DFT results

Within LAK, GeC (#187) (remark: doubtful) is found to have a harmonic mean of the directional hole effective masses of 0.579 m₀.

Ta$_2$ZrNbSi$_3$Ge (#6) (m/n superlattice, m = 1, n = 1) was studied in GGA-PBEsol, where its DOS near E$_F$ (about ±0.4 eV) equals 0.493 states/eV per atom.

Within PET-OMat-S (machine-learned potential), WNbMo$_2$ (#225) is found to have an E$_f$ of -0.09 eV/atom.

Within PBE+D3(BJ), a 2D sheet of Bi$_2$Te$_3$ is found to have an ionisation energy of 5.35 eV.

Within GGA-PBEsol, cubic perovskite BaGeO$_3$ (remark: doubtful) is found to have a DOS near E$_F$ (about ±0.4 eV) of 0.051 states/eV per atom.

Ga$_2$CO (#160) was studied in optB88-vdW, where its DOS near E$_F$ (about ±0.4 eV) equals 0.115 states/eV per atom.

Within r²SCAN, HfZrO$_4$ (#119) (m/n superlattice, m = 1, n = 1) is found to have a computed E$_g$ of 4.59 eV.

Within HSE06@PBE, a sheet of MoSe2 (two layers, parallel, Se over Mo) (remark: doubtful) is found to have an ionisation energy of 5.22 eV.

Within HSE06@PBE, rock salt SrSe is found to have a computed E$_g$ of 3.19 eV. Measurements on it find a band gap of 3.81 eV (NaCl type, single crystal, 2 K, indirect, X conduction band to Γ valence band).

Within DFT-LDA, a 2D sheet of NbSe$_2$ (remark: doubtful: it includes the strain energy of another functional's geometry) is found to have an E$_f$ of -0.82 eV/atom.

SnPtSe$_2$S$_2$ (#11) (m/n superlattice, m = 2, n = 2) was studied in rev-vdW-DF2, where its computed E$_g$ equals 0.30 eV.

Within GGA-PBE, Ga$_2$AsP (#11) (m/n superlattice, m = 2, n = 2) is found to have a mean atomic volume of 22.5 Å³ per atom.

Within GGA-PBEsol, V$_2$TaNbO$_8$ (#115) (m/n superlattice, m = 1, n = 1) is found to have a DOS near E$_F$ (about ±0.4 eV) of 0.500 states/eV per atom, a spin polarisation of the electronic states near the Fermi level of 88.28 % and a largest local spin magnetic moment μ$_{spin}$ of 1.710 Bohr magnetons.

Within GGA-PBE, Al$_3$PAs$_2$ (#119) (remark: doubtful) is found to have an effective mass of electrons of 0.33 m₀.

Within r²SCAN, Ni2AgSn (Fm-3m) (remark: doubtful: it includes the strain energy of another functional's geometry) is found to have an E$_f$ of 0.02 eV/atom.

A 2D sheet of WS$_2$ was studied in r²SCAN+rVV10+SOC, where its electron affinity χ equals 3.91 eV.

Within GGA-PBE, HfTiGe$_2$ (#51) (remark: doubtful: it includes the strain energy of another functional's geometry) is found to have an E$_f$ of -0.44 eV/atom.

NiAgCu$_2$ (#139) was studied in EAM (force field), where its incompressibility equals 113 GPa.

Ba$_2$F$_2$IBr (#99) (m/n superlattice, m = 1, n = 1) was studied in HSE06@PBE, where its computed E$_g$ equals 5.39 eV.

Within r²SCAN+SOC, TaNbCN (#25) (m/n superlattice, m = 2, n = 2) is found to have a DOS near E$_F$ (about ±0.4 eV) of 0.505 states/eV per atom.

A 2D sheet of C was studied in r²SCAN (remark: doubtful), where its workfunction equals 4.30 eV.

MgZnCd$_2$O$_4$ (#123) (m/n superlattice, m = 1, n = 1) was studied in GGA-PBEsol, where its DOS near E$_F$ (about ±0.4 eV) equals 0.029 states/eV per atom.

Within GGA-PBE, ZrPtGe (F-43m) is found to have a harmonic mean of the directional hole effective masses of 0.410 m₀.

A 2D sheet of BiSbTe$_3$ (two monolayers stacked with a 180° twist, tellurium above bismuth) was studied in HSE06@PBE, where its computed E$_g$ equals 0.77 eV.